Computed values

1. As2Hg4Sr (R-3m, No. 166): r²SCAN E_f -0.2 eV atom⁻¹
2. Co2PdPt (P4/mmm, No. 123): SevenNet-l3i5 (machine-learned potential) compression modulus 189 GPa
3. NbS6SnV (Cm, No. 8): MS-B86bl (remark: doubtful: it includes the strain energy of another functional's geometry) E_f -0.6 eV atom⁻¹
4. Br2C4F6Te (C2/c, No. 15): r2SCAN+D4 static dielectric constant ε0 5
5. C2GeMn6Si (I-42m, No. 121), ε_biax = +1% in the (001) plane: r²SCAN lattice parameter along the a axis 5.295 Å, c 8.317 Å, ρ_calc 6.472 g/cc, average nearest-neighbour interatomic distance 2.078 Å, shortest Si–neighbor distance in the first coordination shell 2.443 Å, maximum distance from Si to its first-shell neighbors 2.647 Å
6. Sc5GaN6 (C2/m): SCAN (remark: doubtful) conduction-band effective mass 0.32 mₑ
7. LiTmS2 (R-3m): PET-OMat-S (machine-learned potential) min. optical phonon freq. at Γ (imag. as negative) 132.7 cm⁻¹
8. Fe2TiO4 (Fd-3m): WC density of states N(E) averaged over approximately EF ± 0.4 eV 0.488 states/eV per atom, spin polarization near EF -99.73 %, maximum local spin moment 3.478 μB; vs observed: Fe2TiO4 (phase not stated): ordered moment = 4.2 μB (for Fe, 4.2 K)
9. CuPd2Sn (P4/mmm, No. 123), under 4 GPa: DFT-LDA density of states N(E) averaged over approximately EF ± 0.2 eV 0.393 states/eV per atom, mean carrier speed at the Fermi energy 6.898 10⁵ m/s
10. Ag2NiPd9 (P4/mmm, No. 123), ε_biax = -2% in the (001) plane: PBEsol+SOC (remark: doubtful: the k-mesh, or the interpolation on it, may be too coarse) maximum local spin moment 0.748 μB
11. Si2Ta2V (P4/mbm, No. 127): r2SCAN-L atomic volume 15 A^3/atom
12. β-Ga2Se3 (Cc, No. 9), uniaxial strain ∥ [010]: +0.5%: GGA-PBEsol strain energy per atom 0.039 meV atom⁻¹, uniaxial stress σ (positive in tension) 0.221 GPa
13. ordered Cs1.5Rb0.5Se (P-4m2, No. 115): r²SCAN atomic volume 49 A^3/atom
14. Br6CsPb2Rb (P4/mmm, No. 123): DD-RSH-CAM (remark: doubtful: the k-points may have missed a band edge, or a crossing of bands) calculated band gap 2.9 eV
15. Al3CoCu2 (P4/mmm, No. 123): r²SCAN E_f -0.4 eV atom⁻¹
16. Cu4HfZn (F-43m, No. 216), uniaxial strain ∥ [110]: -1%: GGA-PBEsol atomic volume 13 A^3/atom
17. rorisite (CaClF) (P4/nmm, No. 129): HSE (remark: without LO-TO splitting) top zone-centre optical mode 341 cm⁻¹
18. MnFe5Ni2 (P4/mmm): SOGGA net spin moment 2.1 μB/atom
19. Al4As4GaSb (Imm2, No. 44), ε_biax = -1.5% in the (001) plane: HSE maximum distance from As to its first-shell neighbors 2.463 Å, out-of-plane strain normal to (001) 1.434 %
20. AlGaIn2O6 (Cm, No. 8): GGA-PBEsol elastic Debye temperature θD 454.0 K
21. Sr3Al2O6 (I4/mmm), +1.2% biaxial strain in the (100) plane: r²SCAN directional harmonic mean hole mass ⟨1/mh*⟩⁻¹ 1.092 mₑ, strain energy per atom 1.943 meV atom⁻¹, average in-plane stress (σxx + σyy)/2 (tensile > 0) 2.113 GPa
22. CoCuRuTi3 (I4/mmm, No. 139), ε_biax = +1.5% in the (001) plane: r²SCAN net spin moment 0.1 μB/atom
23. Al6InSb7 (R3, No. 146): DFT-LDA E_f -0.1 eV atom⁻¹
24. Kr (Fm-3m, No. 225), under 8 GPa: SevenNet-l3i5+D3(BJ) (machine-learned potential) atomic volume 33 A^3/atom